DFT results

Calculations on ZrTiCu (Imma) with GGA-PBEsol yield a volume of 16.6 Å³/atom.
With GGA-PBEsol, we obtain for the calcium mercury bromide CaHgBr2 (R-3m, rhombohedral) an elastic constant C44 of -0.27 GPa.
With GGA-PBEsol, we obtain for ordered Cs0.25K0.75Cl (Cmmm, orthorhombic) (+4.5% biaxial strain in the (010) plane, other dimensions held) a computed band gap of 4.68 eV.
Calculations on In5P2Sb3 (R3m) with r²SCAN yield a volume of 31.3 Å³/atom.
With HSE, we obtain for the scandium germanide ScGe (Cmcm, orthorhombic) a volume of 19.0 Å³/atom.
Calculations on Zn5Ag intermetallic (P4/mmm, tetragonal) (on the lattice of Au5Ag) with optB88-vdW yield a density of states within about 0.2 eV of the Fermi level of 0.342 states/eV per atom.
With GGA-PBEsol, we obtain for LiYPdPb intermetallic (F-43m, cubic) (remark: doubtful) a static permittivity of 30.5.
With HISS, we obtain for HfAu4 intermetallic (I4/m, tetragonal) (+1% uniaxial strain along [001]) a computed band gap of 0.00 eV.
Calculations on HfPtSi (F-43m) (+2% uniaxial strain along [001], other dimensions held) with PET-MAD-S 1.6 (machine-learned potential) yield an energy relative to the unstrained cell of 5.562 meV/atom and a uniaxial stress, positive in tension of 4.660 GPa.
Calculations on Zr4AgGa intermetallic (I422, tetragonal) (-0.8% uniaxial strain along [100]) with HSE yield a computed band gap of 0.00 eV.
With r2SCAN+SOC, we obtain for the radium calcium selenide RaCaSe2 (R-3m, rhombohedral) an energy of formation of -2.22 eV/atom.
With r2SCAN+rVV10, we obtain for ordered SnSe0.75Te0.25 (R-3m, rhombohedral) (on the lattice of Pb4Se3Te) a computed band gap of 0.00 eV.